DFT results

r²SCAN+U and HSE06 run on AlVSbO6 (space group P4_2nm) (remark: signs depend on the cell's orientation) finished: piezo coefficient d15 = -1.3 pC/N, piezo coefficient d31 = -0.2 pC/N, piezo coefficient d33 = 0.7 pC/N
DFT (r2SCAN) run on BaNi2P4 (space group Immm) finished: Ba rms displacement from equilibrium along a, ⟨u_a²⟩^(1/2), at 298 K = 0.072 angstrom, Ba rms displacement from equilibrium along b, ⟨u_b²⟩^(1/2), at 298 K = 0.094 angstrom, rms vibrational amplitude of barium in the c direction at 298 K = 0.115 angstrom, Ni rms displacement from equilibrium along a, ⟨u_a²⟩^(1/2), at 298 K = 0.082 angstrom, Ni rms displacement from equilibrium along b, ⟨u_b²⟩^(1/2), at 298 K = 0.075 angstrom, rms vibrational amplitude of nickel in the c direction at 298 K = 0.070 angstrom
DFT (r2SCAN) run on Ba2LaCu2TaO8 (space group P4/mmm) finished: theoretical E_gap = 0.48 eV
DFT (r2SCAN) run on ZrNb3O6 (space group R-3) finished: highest longitudinal-optic (LO) polar mode frequency = 775 cm-1